First-principles data

According to BEEF-vdW, FeIr2Al4 [P42/mmc] has a ΔH_f of -0.63 eV per atom. At the GGA-PBEsol level, MgNi2Al [P63/mmc] shows a ΔH_f of -0.32 eV per atom. According to HSE06, Sc10FeRu [P-1] has a ΔH_f of -0.10 eV per atom. According to r²SCAN, TiTaFeIr [F-43m] has a ΔH_f of -0.49 eV per atom.